Calculated properties

Within r2SCAN+rVV10, a neutral Cr-on-Pb antisite (5-fold site) in CrPb2O5 (C2/m) (32-atom cell, from the pure elements) (remark: doubtful: it includes the strain energy of another functional's geometry) is found to have an E_f of -0.73 eV.
A (110) film of intermetallic CoTi (approx. thickness 8 Å, Mn instead of the outermost Ti) was studied in LDA, where its density of states within about 0.2 eV of the Fermi energy equals 0.762 states/eV per atom, its degree of spin polarisation around EF equals -7.95 % and its largest on-site spin moment equals 3.336 μ_B.
the bcc Au(111) surface (17.8-Å-thick slab) was studied in PBEsol, where its E_surf equals 1.21 J/m². Measurements on Au (Fm-3m) find a mean surface energy of 1.39 J/m² (at the melting point).
the L12 Fe₃Ni(111) surface (Pm3̄m) (6.0-Å-thick slab) was studied in PBEsol (remark: doubtful), where its degree of spin polarisation around EF equals -62.54 % and its largest on-site spin moment equals 2.677 μ_B.
A F dopant on an O site (4-fold site) in strontium zirconium titanium oxide (Sr₂ZrTiO₆) (I4/m) (dopant: F, 16.7%) was studied in LDA (remark: doubtful), where its net spin magnetization integrated over the cell equals 0.017 μ_B and its largest on-site spin moment equals 0.011 μ_B.
The neutral S vacancy in HfZrS₂Se₂ (P3̄m1) (24-atom cell, μi = μi(pure element)) was studied in LDA (remark: doubtful: it includes the strain energy of another functional's geometry), where its E_f equals 4.36 eV.
The (100) surface of HfTiGe2Si2 (C2) (4.4 Å film) was studied in PBE, where its density of states within about 0.2 eV of the Fermi energy equals 0.664 states/eV per atom.
Within SevenNet-0 (machine-learned potential), the TiGeSi(110) surface (F222) (6.3-Å-thick slab) is found to have an E_surf of 1.14 J/m².
the ZrGeO₄(100) surface (C2/m) (16.9-Å-thick slab) was studied in r²SCAN, where its E_surf equals 0.68 J/m².
Within Stillinger-Weber (force field), the Zn₃S₂Se(112̄0) surface (R3m) (7.7-Å-thick slab) is found to have an E_surf of 1.09 J/m².
The (0001) surface of dhcp Pd (P63/mmc) (15.8 Å film) was studied in r²SCAN (remark: doubtful: it includes the strain energy of another functional's geometry), where its E_surf equals 1.43 J/m². In experiments on Pd (fcc, Fm-3m), the mean surface energy is 2.1 J/m².
Within MACE-MPA-0+D3(BJ) (machine-learned potential), the neutral Te vacancy (site 5 of 6) in cadmium mercury telluride (CdHgTe₂) (Cm) (36-atom cell, μi = μi(pure element)) is found to have an E_f of 1.52 eV.
A (112̄0) slab of magnesium zirconium antimonide (MgZrSb₂) (R3̄m) (6.0-Å-thick slab) was studied in PBEsol, where its E_surf equals 1.01 J/m².
Within HSE06@PBE, the ZB GaAs(110) surface (14.3-Å-thick slab) is found to have a calculated minimum direct band gap of 1.588 eV. As measured, bulk GaAs (cubic, F-43m) has a band gap of 1.42 eV (direct).
A P dopant on a S site (site 1 of 3) in W₄Se₅S₃ (Cm) (1 of 6 replaced) was studied in r2SCAN+D3(BJ)-ATM (remark: doubtful: it includes the strain energy of another functional's geometry), where its ΔE_sub equals 1.90 eV.
C16 Zr₂Rh was studied in r2SCAN+SOC, where its density of states within about 0.2 eV of the Fermi energy equals 1.285 states/eV per atom.
Within HSE06@PBE, a (100) slab of gallium aluminum arsenide (GaAl₄As₅) (Imm2) (6.1-Å-thick slab) is found to have a calculated electronic band gap of 0.92 eV.
Within r²SCAN, a (101̄0) slab of hafnium zirconium sulfide (HfZr₂S₆) (P3̄m1) (8.1-Å-thick slab) is found to have a conduction band minimum below the vacuum level of 5.18 eV.
Within PBE, a sheet of hafnium tantalum selenide (HfTaSe₄) is found to have a lattice parameter a of 3.621 Å, a b lattice parameter of 6.299 Å, a nearest-neighbor distance averaged over all atoms of 2.631 Å, a z_max − z_min of the atomic positions of 3.260 Å and an average bond length from Hf to its 6 closest atoms of 2.674 Å.
Within PBE+D3(BJ), a sheet of Sc₂Sb₂S₃Te₃ (Cm) (1-layer-thick film) is found to have a ΔEf of -0.77 eV/atom.
the Ti₂SeS(112̄0) surface (P6̄m2) (11.5-Å-thick slab) was studied in r²SCAN, where its WF equals 3.84 eV.
CdHgSeTe (R3m) was studied in PET-OMat-S (machine-learned potential), where its atomic volume equals 33.5 A^3/atom.
Within PBE, the neutral N vacancy (site 1 of 2) in Ti₄CN₃ (Cmmm) (32-atom host supercell) is found to have a density of states within about 0.4 eV of the Fermi energy of 0.368 states/eV per atom.
Within rSCAN, a neutral Al interstitial in InAlS3 (R3c) (30-atom cell, from the pure elements) (remark: doubtful: it includes the strain energy of another functional's geometry) is found to have an E_f of 1.84 eV.